Computed values

## (11$\bar{2}$0)-oriented α-AlF$_3$, ligand transfer F* + Sn(acac)2 → acac* + SnF(acac), which hands acac to a top Al atom (originally bonded to 5 F), cell area 1.39 nm²
r2SCAN+rVV10 results
ΔZPE of adsorption before reaction: 0.02 eV
zero-point energy correction to the reaction energy, from separated reactants to separated products: 0.01 eV

## bare ($\bar{1}$11) surface of monoclinic ZrO$_2$, etch step PF3(g) → F (on 1 Zr) + PF2 (on 1 O and 2 Zr) (PF3 breaking its P-F bond), in-plane cell area of 1.33 nm²
r2SCAN+rVV10 results
remark: the path starts from an adduct
ΔZPE for reactant adsorption: 0.04 eV

## fivefold site on the (01$\bar{1}$2) surface of GaF$_3$, ligand transfer F* + Hacac → acac* + HF, which hands acac to a top Ga atom (originally bonded to 5 F), cell area 2.01 nm²
r2SCAN+rVV10 results
ΔZPE of adsorption before reaction: 0.04 eV
zero-point energy correction to the reaction energy, from separated reactants to separated products: -0.09 eV

## Si(111) terminated by one H atom per outermost Si atom, reaction Si-H* + Hf(NEtMe)4 → Si-Hf(NEtMe)3* + HNEtMe (ligand exchange on a hydrogen-ended surface), surface supercell of 1.15 nm²
r2SCAN+rVV10 results
zero-point correction to E$_{ads}$ before reaction: 0.01 eV
zero-point energy correction to the reaction energy from the separated reactants to the separated products: 0.12 eV